Calculated properties

With r2SCAN+rVV10, we obtain for α-cristobalite SiO2(101) (4.9 single silanols per nm²) with adsorbed AlI3 (non-dissociative adsorption, θ = 0.61 nm⁻²) an adsorbate net charge from Bader analysis of 0.11 e and a ΔE_vac on adsorption of 0.29 eV.
Calculations on SiN* on Mo(110) with rev-vdW-DF2 yield a q_ads (Bader) of -1.09 e, a work function shift on adsorption at 1 adsorbate per 1.12 nm² of 0.03 eV and a maximum harmonic vibrational wavenumber of the adsorbate of 618 cm^-1.
With rev-vdW-DF2, we obtain for the cyclo-C(CHC)CHCHCHCH adsorption structure on Co(0001) a q_ads (Bader) of -0.97 e, a work function shift on adsorption at 1 adsorbate per 0.85 nm² of -0.98 eV and a maximum harmonic vibrational wavenumber of the adsorbate of 3082 cm^-1.
Calculations on additional O adatom on Ru(0001) already carrying 11.8 O atoms/nm² (surface cell area 1.02 nm²) with rev-vdW-DF2 yield a q_ads (Bader) of -0.74 e, an adsorption-induced work function change of 0.13 eV and a maximum harmonic vibrational wavenumber of the adsorbate of 590 cm^-1.
With r2SCAN+rVV10, we obtain for HfCl4 adsorbed on Si(111), with one OH on each top Si atom (coverage 0.87 per nm², intact) (remark: an idealized termination; some Bader basins are ill defined) an adsorbate net charge from Bader analysis of -0.04 e.
Calculations on AlH2* on Ir(111) with rev-vdW-DF2 (remark: a bond is so stretched that an adsorbate may be little more than its pieces) yield a q_ads (Bader) of 1.21 e, a work function shift on adsorption at 1 adsorbate per 1.03 nm² of -0.19 eV and a maximum harmonic vibrational wavenumber of the adsorbate of 2011 cm^-1.
Calculations on Rh(acac)(cod) adsorbed on Rh(111) precovered with 5.1 H per nm² (1.57 nm² cell, acac: acetylacetonate, cod: 1,5-cyclooctadiene) with rev-vdW-DF2 yield a q_ads (Bader) of -0.32 e, an adsorption-induced work function change of -1.28 eV and a maximum harmonic vibrational wavenumber of the adsorbate of 3032 cm^-1.
With r2SCAN+rVV10, we obtain for BuNH2 adsorbed on bare Cu(111) (coverage 1.14 per nm², intact) an adsorbate net charge from Bader analysis of 0.06 e and a work function change upon adsorption of -1.27 eV.